## adsorbed Ir cluster of size n = 2 on W(110), before reaction with the surface
RPBE results
remark: the same calculation in r2SCAN+rVV10 missed its lab check
energy of the heaped or upright form less the flat-lying form: 4.10 eV

## cluster of 2 Rh atoms on a single layer of 1T-SnS<sub>2</sub>, before reaction with the surface
HSE06+D3(BJ)//r2SCAN+rVV10 results
remark: the same calculation in r2SCAN+rVV10 missed its lab check; rests on an intact structure that is metastable against reacting with the surface; the flat form isn't level
energy of the heaped or upright form less the flat-lying form: 0.78 eV